Formula; Symmetry; Case; Method; Remark; Result; experiment
SnHf2S4Se2; P-3m1; -; r²SCAN+D3(BJ)-ATM; without LO-TO splitting; top optical phonon 323 cm-1; -
zinc-blende aluminum antimonide; -; -2% (111) biaxial strain; PBEsol on HSE06 bands+SOC; -; "electron mobility at 300 K (mean over directions) 257.2 cm²/(V s); electron mobility at 300 K (in the strained plane, on average) 189.8 cm²/(V s); electron mobility at 300 K (normal to the strained plane) 392.0 cm²/(V s); hole mobility at 300 K (mean over directions) 1178 cm²/(V s); hole mobility at 300 K (in the strained plane, on average) 1584 cm²/(V s); hole mobility at 300 K (normal to the strained plane) 364.9 cm²/(V s)"; "unstrained AlSb (ZnS type, F-43m): hole mobility 420 cm²/(V s); unstrained AlSb (cubic, F-43m): electron mobility 200 cm²/(V s) (300 K)"
ZrCaGeO5; C2/c; +0.8% (001) biaxial strain; DFT (PBEsol); -; static permittivity 27.5; -
Mg2Cd2HgS5; Imm2; -; DFT (PBEsol); -; "lowest optical phonon at the zone centre (negative if imaginary) 29.44 cm⁻¹; mean electronic relative permittivity 5.754; long-wavelength refractive index (mean over directions) 2.399"; -
cinnabar (mercury sulfide); P3221; under +0.75% shear between [0001] and [1-100]; r²SCAN+D3(BJ); -; "energy relative to the unstrained cell 0.080 meV/atom; shear stress 0.141 GPa"; -
Ti2Zr2GeSi; P4mm; +2% (001) biaxial strain, out-of-plane dimension fixed; OFR2; -; "density of states within about 0.2 eV of the Fermi level 0.876 states/eV per atom; energy relative to the unstrained cell 12.69 meV/atom; mean in-plane stress, positive in tension 5.723 GPa"; -
InAsSSe3; P1; -; evGW0@r²SCAN; -; theoretical band gap 1.96 eV; -
SnZnSe3; R-3; -; DFT (PBEsol); -; bulk modulus 32 GPa; -
Sr2AsI; R-3m; +3% uniaxial strain parallel to [1-100]; DFT (PBEsol); -; lowest optical phonon at the zone centre (negative if imaginary) 55.30 cm⁻¹; -
SnTiZnMgO6; R3; -; DD-PBE0; -; theoretical band gap 5.08 eV; -
CuLi4NI2; Immm; -; PET-MAD-S 1.6 (machine-learned potential); -; bulk modulus 32 GPa; -
CoCaLiH6; F-43m; -2% (110) biaxial strain; r2SCAN meta-GGA; without LO-TO splitting; top optical phonon 1919 cm-1; -
NiCaC; P42/mmc; lattice parameters set to CaNiN values; r2SCAN meta-GGA; -; "density of states within about 0.2 eV of the Fermi level 0.372 states/eV per atom; largest spin moment on one atom 0.000 μB"; -
LaZn3Si; I4mm; -; HSE06 hybrid DFT; -; theoretical band gap 0.00 eV; -
MoYC2; P63/mmc; -; HSE06 hybrid DFT; -; "elastic constant C33 433.2 GPa; elastic constant C44 117.0 GPa; Poisson's ratio (Hill average) 0.269; longitudinal speed of sound in a polycrystal 7.631 km/s; transverse speed of sound in a polycrystal 4.292 km/s; elastic Debye temperature 616.3 K"; -
BaRaSe2; Pmmn; 2 + 2 superlattice; DFT (PBEsol); -; "hole mass (harmonic mean over directions) 0.451 m_e; shear modulus (Hill average) 21.42 GPa; Young's modulus (Hill average) 54.27 GPa; Poisson's ratio (Hill average) 0.267; longitudinal speed of sound in a polycrystal 3.382 km/s; transverse speed of sound in a polycrystal 1.907 km/s"; -
AlGa4BN2As4; Cm; -; DFT (PBEsol); -; volume 17.2 Å³/atom; -
AlSc2LaN4; R3m; lattice parameters set to YSc2AlN4 values; EV93; -; density of states within about 0.2 eV of the Fermi level 0.033 states/eV per atom; -
LaSr; P-3m1; lattice parameters set to CaLa values; WC; doubtful; mean Fermi velocity 2.048 10⁵ m/s; -
Cu3GeN; Pm-3m; -; AM05; -; density of states within about 0.2 eV of the Fermi level 0.458 states/eV per atom; -
NaYSTe; R3m; -; MACE-MPA-0 (machine-learned potential); -; volume 28.6 Å³/atom; -
CuNi2W; P4/mmm; -; r²SCAN+rVV10; -; "resistivity times mean free path, ρλ (in the basal plane) 8.436 10⁻¹⁶ Ω m²; resistivity times mean free path, ρλ (along c) 10.28 10⁻¹⁶ Ω m²"; -
AlInHg2Br4; Cm; -; DFT (PBEsol); without LO-TO splitting; top optical phonon 396 cm-1; -
ordered Mg0.75Zn0.25O; P3m1; +2% uniaxial strain parallel to [0001]; rigid-ion Morse (force field); -; volume 12.1 Å³/atom; -